Calculated properties

a calculation of effective masses (r2SCAN on HSE06's structure, without spin-orbit coupling) predicts that hexagonal Li3Ga2N3 (P63mc) has an effective electron mass mn* in the direction of lowest mass of 0.22 m₀, a heaviest principal electron mass of 0.34 m₀, a DOS effective mass of electrons mde of 0.25 m₀, a splitting between the lowest and next conduction bands at the conduction band minimum of 0.62 eV, a smallest vertical gap to the next band up among states near the conduction band edge of 0.43 eV and an absolute CBM offset between spin channels of 0.00 eV.

a calculation of effective masses (r2SCAN on HSE06+D3's structure, without spin-orbit coupling) predicts that (C3AsN3BrF7)(C3AsN3F8)3 (P1) has an effective electron mass mn* in the direction of lowest mass of 19.83 m₀, a DOS effective mass of electrons mde of 11.42 m₀, a splitting between the lowest and next conduction bands at the conduction band minimum of 0.08 eV, a smallest vertical gap to the next band up among states near the conduction band edge of 0.06 eV, an absolute CBM offset between spin channels of 0.00 eV and a valence-band DOS effective mass of 16.42 m₀.

r2SCAN+rVV10 predicts that rhombohedral Rh2Ge3Te3 (R-3) has an effective electron mass mn* in the direction of lowest mass of 0.95 m₀, a heaviest principal electron mass of 1.16 m₀, a splitting between the lowest and next conduction bands at the conduction band minimum of 0.24 eV, a smallest vertical gap to the next band up among states near the conduction band edge of 0.00 eV, an absolute CBM offset between spin channels of 0.00 eV and a smallest principal effective mass of holes of 0.19 m₀.

r2SCAN meta-GGA predicts that tetragonal MgP2 (P41212) has an effective electron mass mn* in the direction of lowest mass of 0.84 m₀, a heaviest principal electron mass of 1.09 m₀, a DOS effective mass of electrons mde of 1.44 m₀, a splitting between the lowest and next conduction bands at the conduction band minimum of 0.10 eV, a smallest vertical gap to the next band up among states near the conduction band edge of 0.03 eV and an absolute CBM offset between spin channels of 0.00 eV.

r2SCAN meta-GGA predicts that monoclinic Ca3PbCdS5 (Cm) has an effective electron mass mn* in the direction of lowest mass of 1.21 m₀, a heaviest principal electron mass of 2.29 m₀, a splitting between the lowest and next conduction bands at the conduction band minimum of 1.54 eV, a smallest vertical gap to the next band up among states near the conduction band edge of 0.69 eV, an absolute CBM offset between spin channels of 0.00 eV and a smallest principal effective mass of holes of 0.13 m₀.

r2SCAN meta-GGA predicts that trigonal GdCu18In9Ga8O36 (P-3m1) has an effective electron mass mn* in the direction of lowest mass of 0.50 m₀, a heaviest principal electron mass of 0.53 m₀, a splitting between the lowest and next conduction bands at the conduction band minimum of 1.15 eV, a smallest vertical gap to the next band up among states near the conduction band edge of 0.91 eV, an absolute CBM offset between spin channels of 0.00 eV and a smallest principal effective mass of holes of 3.87 m₀.

r2SCAN+rVV10 predicts that rhombohedral BaPbS2 (R-3m) has an effective electron mass mn* in the direction of lowest mass of 0.26 m₀, a heaviest principal electron mass of 0.84 m₀, a splitting between the lowest and next conduction bands at the conduction band minimum of 1.33 eV, a smallest vertical gap to the next band up among states near the conduction band edge of 1.26 eV, an absolute CBM offset between spin channels of 0.00 eV and a smallest principal effective mass of holes of 0.59 m₀.

a calculation of effective masses (r2SCAN on HSE06's structure, without spin-orbit coupling) gives triclinic Sr7Sn23Sb2O32 (P1) an effective electron mass mn* in the direction of lowest mass of 0.39 m₀, a heaviest principal electron mass of 2.38 m₀, a DOS effective mass of electrons mde of 1.06 m₀, a splitting between the lowest and next conduction bands at the conduction band minimum of 0.11 eV, a smallest vertical gap to the next band up among states near the conduction band edge of 0.05 eV and an absolute CBM offset between spin channels of 0.00 eV.

r2SCAN+rVV10 gives rhombohedral SrMgSbCl (R-3m) an effective electron mass mn* in the direction of lowest mass of 0.27 m₀, a heaviest principal electron mass of 0.82 m₀, a splitting between the lowest and next conduction bands at the conduction band minimum of 1.05 eV, a smallest vertical gap to the next band up among states near the conduction band edge of 0.69 eV, an absolute CBM offset between spin channels of 0.00 eV and a smallest principal effective mass of holes of 0.68 m₀.

a calculation of effective masses (r2SCAN on HSE06's structure, without spin-orbit coupling) gives orthorhombic Ga3AlN4 (Cmc21) an effective electron mass mn* in the direction of lowest mass of 0.23 m₀, a heaviest principal electron mass of 0.24 m₀, a DOS effective mass of electrons mde of 0.23 m₀, a splitting between the lowest and next conduction bands at the conduction band minimum of 2.35 eV, a smallest vertical gap to the next band up among states near the conduction band edge of 2.24 eV and an absolute CBM offset between spin channels of 0.00 eV.

r2SCAN meta-GGA predicts that AgGa6Br6Cl5 (P1) has an effective electron mass mn* in the direction of lowest mass of 0.31 m₀, a heaviest principal electron mass of 1.72 m₀, a splitting between the lowest and next conduction bands at the conduction band minimum of 1.50 eV, a smallest vertical gap to the next band up among states near the conduction band edge of 1.28 eV, an absolute CBM offset between spin channels of 0.00 eV and a smallest principal effective mass of holes of 0.48 m₀.